Calculated properties

With r²SCAN+rVV10, we obtain for the Ru monomer on Ta(110) with a quarter of the first-layer atoms replaced by W (remark: the added element's arrangement is assumed) a shortest distance to an Ta atom at the transition state of the lowest-barrier hop of 2.35 angstrom, a transition-state height above the clean surface's topmost atom, for the lowest-barrier hop of 1.77 angstrom, a Bader charge at the saddle point of the lowest-barrier hop of -0.81 e and an absolute Hirshfeld spin moment of the adatom at the saddle point of the easiest hop of 0.00 Bohr magnetons.